Simulation summary

Compound; Case; Method; Remark; Result
amorphous SiO2 with 4.1 OH per nm²; "reaction O-H* + MoOCl4 → O-MoOCl3* + HCl at a full inhibitor layer of trimethoxy(propyl)silane (bound by Si(nPr)(OMe)3 + H* → SiC5H13O2* + CH4O; 2.8 per nm²), less one molecule per cell,, 1.45 nm² cell"; r2SCAN+rVV10; "one patch of a glass that a learned potential made; the slab has a lower form"; "H–Cl distance between the reacting atoms in the transition state 1.60 Å; Mo–O distance between the reacting atoms in the transition state 1.99 Å; smallest of 3 reacting O–H interatomic distances at the saddle point 1.01 Å; maximum reacting O-H separation at the transition state among 3 1.57 Å; Mo–Cl distance between the reacting atoms in the transition state 2.82 Å"
amorphous Al2O3 film surface with an areal OH density of 7.2/nm²; "reaction O-H* + MoO2Cl2 → O-MoO2Cl* + HCl at a full inhibitor layer of benzotriazole (bound by benzotriazole + OH* → C6H4N3* + H2O; 3.6 per nm²), 1.11 nm² surface unit cell"; r2SCAN+rVV10; "one patch of a glass that a learned potential made; the slab has a lower form"; "H–Cl distance between the reacting atoms in the transition state 1.45 Å; Mo–O distance between the reacting atoms in the transition state 2.06 Å; O–H distance between the reacting atoms in the transition state 1.35 Å; Mo–Cl distance between the reacting atoms in the transition state 3.35 Å"
amorphous TiO2 with 4.1 OH per nm²; "reaction O-H* + TiCl4 → O-TiCl3* + HCl at a full inhibitor layer of bis(dimethylamino)dimethylsilane (bound by SiMe2(NMe2)2 + H* → SiC4H12N* + C2H7N; 2.0 per nm²), less one molecule per cell,, 1.46 nm² cell"; r2SCAN+rVV10; one patch of a glass that a learned potential made; "H–Cl distance between the reacting atoms in the transition state 1.98 Å; Ti–O distance between the reacting atoms in the transition state 2.91 Å; O–H distance between the reacting atoms in the transition state 1.00 Å; Ti–Cl distance between the reacting atoms in the transition state 2.41 Å"
amorphous HfO2 with 6.7 OH per nm²; "reaction O-H* + MoO2Cl2 → O-MoO2Cl* + HCl at a full inhibitor layer of aniline (bound by aniline + OH* → C6H6N* + H2O; 4.2 per nm²), 1.19 nm² cell"; r2SCAN+rVV10; "an unconfirmed saddle; one patch of a glass that a learned potential made"; "H–Cl distance between the reacting atoms in the transition state 1.42 Å; Mo–O distance between the reacting atoms in the transition state 1.82 Å; O–H distance between the reacting atoms in the transition state 1.41 Å; Mo–Cl distance between the reacting atoms in the transition state 3.78 Å"